KNaTi2O5 (Cm) was studied in r2SCAN+rVV10, where its minimum optical vibrational frequency equals 86 cm⁻¹, its maximum zone-center phonon frequency with LO-TO splitting equals 942 cm⁻¹ and its combined spectral width of the hyperbolic regions equals 603 cm⁻¹.
Within DFT-r2SCAN, LaNi5Sb3 (Cmcm, No. 63) is found to have a minimum optical vibrational frequency of 33 cm⁻¹, a frequency of the highest optical mode at q = 0 neglecting LO–TO splitting of 275 cm⁻¹ and a frequency of La vibrating in phase with its periodic images of 80 cm⁻¹.
PbMgS2 (R-3m, No. 166) was studied in DFT-r2SCAN, where its minimum optical vibrational frequency equals 76 cm⁻¹, its frequency of the softest polar mode equals 76 cm⁻¹ and its wavenumber span over which the real part of the dielectric function ε_1 is negative, within 30 to 330 cm⁻¹ equals 91 cm⁻¹.
Within r2SCAN+rVV10, Mo2O6·H2O (P21) is found to have a minimum optical vibrational frequency of 72 cm⁻¹ and a maximum zone-center phonon frequency with LO-TO splitting of 3648 cm⁻¹.
K4HfTe3Cl2 (P21/m, No. 11) was studied in r2SCAN+rVV10, where its minimum optical vibrational frequency equals 37 cm⁻¹ and its maximum zone-center phonon frequency with LO-TO splitting equals 207 cm⁻¹.
Na2CaSnTe4 (I-42m) was studied in r2SCAN+rVV10, where its minimum optical vibrational frequency equals 57 cm⁻¹, its maximum zone-center phonon frequency with LO-TO splitting equals 200 cm⁻¹ and its frequency of Na vibrating in phase with its periodic images equals 106 cm⁻¹.
Zr(CN2)2 (Pbcn, No. 60) was studied in r2SCAN+D4, where its minimum optical vibrational frequency equals 64 cm⁻¹, its maximum zone-center phonon frequency with LO-TO splitting equals 2299 cm⁻¹, its combined spectral width of the hyperbolic regions equals 465 cm⁻¹ and its frequency of the softest polar mode equals 121 cm⁻¹.
Within r2SCAN+rVV10, Cs2PtTe2 (Immm, No. 71) is found to have a minimum optical vibrational frequency of 33 cm⁻¹ and a maximum zone-center phonon frequency with LO-TO splitting of 184 cm⁻¹.
strontium diiodide (SrI2) (Pnma, No. 62) was studied in r2SCAN+rVV10, where its minimum optical vibrational frequency equals 32 cm⁻¹ and its highest phonon frequency equals 154 cm⁻¹.
BeSn2F6 (C2) was studied in r2SCAN+rVV10, where its minimum optical vibrational frequency equals 72 cm⁻¹, its maximum zone-center phonon frequency with LO-TO splitting equals 890 cm⁻¹ and its combined spectral width of the hyperbolic regions equals 441 cm⁻¹.
TlGa2AsSe6 (P1, No. 1) was studied in r2SCAN+rVV10, where its minimum optical vibrational frequency equals 24 cm⁻¹, its maximum zone-center phonon frequency with LO-TO splitting equals 299 cm⁻¹ and its frequency of Tl vibrating in phase with its periodic images equals 31 cm⁻¹.
Within r2SCAN+rVV10, KBeBr2Cl (C2/m, No. 12) is found to have a minimum optical vibrational frequency of 22 cm⁻¹, a maximum zone-center phonon frequency with LO-TO splitting of 607 cm⁻¹ and a combined spectral width of the hyperbolic regions of 154 cm⁻¹.